* trigonal Zr3InS6(0001) (P-31m): r2SCAN surface formation energy 0.06 J m⁻²
* orthorhombic AlCoB (Cmcm): r2SCAN magnetization M 0.00 Bohr magnetons per atom
* cubic GaNbMn2(110) (Fm-3m): r2SCAN workfunction 4.41 eV
* tetragonal Be2HgTe3 (I-4m2): r2SCAN+rVV10 ΔE_f -0.31 eV per atom
* tetragonal Al2BeSiAs4 (I-42m): DD-r2SCANH with spin-orbit coupling DD-r2SCANH minimum direct gap minus fundamental gap 0.00 eV
* monoclinic SnHgCu2Te2S2 (C2): r2SCAN+rVV10 Wulff shape elongation 1.02, equilibrium morphology flatness 1.09, weighted surface energy of the Wulff shape 0.47 J m⁻², formation energy at a particle size of 5 nm -0.162 eV per atom, particle sphericity from the Wulff construction 0.95
* hexagonal InCsC4 (P6/mmm): r2SCAN bulk modulus B_0 59 GPa
* Ta3WSi4As4 (P4mm): LDA ΔE_f -0.49 eV per atom
* CuNi40IrTe32 (Pm): r2SCAN bulk modulus B_0 57 GPa
* Cu2ZnSiS4 (Pmn21), interstitial H: r2SCAN, against HSE06's band edges donor level below the CBM 1.53 eV, distance of the deepest charge transition level from the closer band edge 1.14 eV, acceptor charge transition level referenced to the VBM 1.14 eV, ΔE_form(H_i, q = +1) at the VBM 1.00 eV
* 2H-SnS2 (P-3m1): HSE06 calculated direct gap E_g^dir 2.74 eV [measured: smallest direct gap = 2.88 eV (CdI2 type (C6), direct transition, optical absorption)]
* TbCuTeS (P21/c), (11-1) surface: r2SCAN surface formation energy 0.54 J m⁻²
* orthorhombic Ga2Nb (Cmmm): r2SCAN calculated VBM–CBM gap 0.00 eV
* tetragonal Ga2Co4Sc9Ge (P4/mmm): r2SCAN ΔE_f -0.44 eV per atom
* hexagonal DyCsSeS (P6_3mc): G0W0 with the Bethe-Salpeter equation (from r2SCAN) (remark: estimated for the indirect exciton, with the direct one at 3.94 eV; 4f levels left out) calculated optical gap E_opt from G_0W_0 plus the Bethe-Salpeter equation 3.24 eV
* trigonal Ti2HfO6(10-11) (P-31m): r2SCAN ionization potential 7.59 eV